Computed values

At the transition-state theory on HSE06-D3(BJ)//r2SCAN+rVV10 level, tetrakis(ethylmethylamido)hafnium adsorbed on amorphous SiO2 with 4.1 OH per nm² (1.45 nm² cell, gas at 10 Pa) (remark: not checked against measurements; one patch of a glass that a learned potential made; the slab has a lower form) shows a log10 of the equilibrium fractional coverage by the intact molecule, ignoring reactions (250 °C) of -4.5.